DFT results

- monoclinic HfZr$_5$N$_6$ (P2/m, No. 10), neutral O interstitial (O$_{i}$), 24-atom cell: DFT-PBE D(E) averaged from about 0.4 eV below to about 0.4 eV above E$_F$ 0.283 states/eV per atom
- trigonal Sc$_3$In$_2$Ga$_3$BAl$_3$N$_{12}$ (P3, No. 143): DFT-r2SCAN conduction-band effective mass 0.26 mₑ
- HfZrMo2C4 (C2/m), (010) surface, 7.9 Å film: DFT-PBEsol D(E) averaged from about 0.2 eV below to about 0.2 eV above E$_F$ 0.532 states/eV per atom
- MoSi5C6 (Cm): AM05 D(E) averaged from about 0.4 eV below to about 0.4 eV above E$_F$ 0.270 states/eV per atom
- trigonal In$_3$GaTeSe$_3$ (P3m1, No. 156): MACE-MPA-0+D3(BJ) (machine-learned potential) formation energy per atom -0.44 eV/atom
- orthorhombic CuCrSnS$_4$ (Imma, No. 74), substitutional Ga on the Sn site (GaSn), 1 in 4: DFT-PBEsol (remark: doubtful) net μ$_{spin}$ per cell 0.000 Bohr magnetons, largest on-site spin moment 2.477 Bohr magnetons
- monoclinic ordered Sc$_{0.75}$Al$_{0.25}$N (C2/m, No. 12): DFT-r2SCAN volume per atom 10.6 Å³/atom
- α-quartz SiO$_2$, (0001) surface plane, 7.3 Å film: HSE06@PBE theoretical E$_g$ 5.54 eV; vs expt.: bulk SiO2 (quartz, P3121): band gap 9.0 eV (approximate)
- LiAuAsCl (Pmmn), (010) surface, 7.1 Å film: DFT-PBE (remark: doubtful: it includes the strain energy of another functional's geometry) surface energy 0.44 J/m²
- WSeTe, neutral Se antisite on the Te site (SeTe) in a sheet, 36-atom cell: DFT-PBE (remark: doubtful) electron affinity 3.35 eV
- cristobalite-like GeSe2 (I-42d), (110) surface, 10.2 Å film: DFT-PBE ionisation energy 5.86 eV
- HfTiV2O8 (Cm): DFT-r2SCAN largest on-site spin moment 0.788 Bohr magnetons
- rhombohedral PtAu (R$\bar{3}$m, No. 166), (10$\bar{1}$0) surface plane, 5.7 Å film: DFT-r2SCAN vacuum work function 5.50 eV
- rhombohedral Sc$_3$AlGa$_4$O$_{12}$ (R3, No. 146): DFT-PBEsol formation energy per atom -2.69 eV/atom
- theta-Al$_2$O$_3$, (100) surface plane, 17.4 Å film: DFT (LDA) ionisation energy 7.04 eV
- MoO3 (Pm-3m), V substituting for Mo, 1 in 8: DFT-PBEsol net μ$_{spin}$ per cell 0.103 Bohr magnetons, largest on-site spin moment 0.010 Bohr magnetons
- trigonal AgNiSn$_2$ (P$\bar{3}$m1, No. 164), (10$\bar{1}$0) surface plane, 3.6 Å film: DFT-PBE (remark: doubtful: the k-mesh, or the interpolation on it, may be too coarse) D(E) averaged from about 0.2 eV below to about 0.2 eV above E$_F$ 0.673 states/eV per atom
- thortveitite (Sc2Si2O7) (C2/m), (110) surface, 15.1 Å film: CHGNet 0.3.0+D3(BJ) (machine-learned potential) surface energy 0.93 J/m²
- anti-CdCl2-type Cs$_2$O, (11$\bar{2}$0) surface plane, 8.2 Å film: DFT-PBEsol electron affinity 1.28 eV; vs expt.: Cs2O (R-3m): electron affinity 0.6 eV (n-type)
- FeB-type TiSi (Pnma), (010) surface, 9.1 Å film: PW91 (remark: doubtful: it includes the strain energy of another functional's geometry) surface energy 1.94 J/m²
- Ta3Ge4Si2 (C222), (001) surface, 13.4 Å film: DFT-PBE vacuum work function 4.51 eV
- β-GaAlO$_3$, (001) surface plane, 22.4 Å film: DFT-PBE ionisation energy 6.98 eV
- PdNi (Pmmn), (100) surface, 9.4 Å film: DFT-PBE theoretical E$_g$ 0.00 eV
- rhombohedral ScTaC$_2$ (R$\bar{3}$m, No. 166), (11$\bar{2}$0) surface plane, 9.5 Å film: DFT-PBE vacuum work function 3.62 eV